DFT results

WC predicts that rhombohedral LiIrS2 (space group R-3m) has a formation energy of -0.75 eV/atom. DFT-PBEsol predicts that VW2 (space group I4/mmm) (+1.5% shear strain between [001] and [110]) has a density of states within about 0.2 eV of the Fermi level of 0.443 states/eV per atom, a mean Fermi velocity of 6.984 10⁵ m/s, an energy relative to the unstrained cell of 1.149 meV/atom and a shear stress of 1.583 GPa. TASK gives monoclinic ScInY2N4 (space group C2/m) an electron effective mass of 0.41 m_e. r2SCAN+SOC predicts that hexagonal Ba3NBi (space group P63/mmc) has a formation energy of -1.03 eV/atom. DFT-PBEsol predicts that monoclinic Ca4Rh2NiPdZn2 (space group Cm) has a bulk modulus of 76 GPa. HSE12+SOC gives rhombohedral Ga2In3N5 (space group R3m) a calculated smallest direct gap of 1.366 eV. DFT-HSE06 predicts that MgZn4SeTe4 (space group Imm2) has a calculated smallest direct gap of 2.258 eV. HSE06+D3(BJ) predicts that TeOSe (space group P21/m) has a calculated band gap of 1.82 eV. HSE06+BSE predicts that Fr2NaGaF6 (space group Fm-3m) (on the lattice of Fr2NaInF6) has a binding energy of the lowest direct exciton of 1.399 eV, an energy of the lowest bright exciton of 6.407 eV and a refractive index at 589 nm with excitons of 1.595. PET-OMAD-S (machine-learned potential) gives monoclinic In2Ga4AsP3BiSb (space group C2) a shear modulus (Hill average) of 25.53 GPa, a Young's modulus (Hill average) of 66.83 GPa, a highest zone-centre vibration of the computed cell of 326.2 cm⁻¹, an energy of mixing from In2Ga4AsP3Sb2 and In2Ga4AsP3Bi2 in the C2 structure of 2.760 meV/atom, a Poisson's ratio (Hill average) of 0.309 and a longitudinal speed of sound in a polycrystal of 4.088 km/s. DFT-PBEsol predicts that cubic WNi3 (space group Pm-3m) has a volume of 11.7 Å³/atom. DFT-PBEsol gives hexagonal BaZnGa (space group P63/mmc) a volume of 27.5 Å³/atom. DFT-PBEsol gives hexagonal IrRh3 (space group P-6m2) a volume of 13.7 Å³/atom. DFT-PBEsol predicts that ScGa2AlN4 (space group P2/m) has a shear modulus (Hill average) of 136.6 GPa, a Young's modulus (Hill average) of 342.4 GPa, a Poisson's ratio (Hill average) of 0.253, a longitudinal speed of sound in a polycrystal of 8.461 km/s and a transverse speed of sound in a polycrystal of 4.865 km/s. DFT-r2SCAN gives tetragonal Ba4SrO5 (space group I4/m) (+2.25% shear strain between [110] and [001]) a static dielectric constant of 51.5. DFT-PBEsol gives tetragonal BaRh2GaAs (space group I4mm) (+0.5% biaxial strain in the (100) plane) a volume of 20.6 Å³/atom.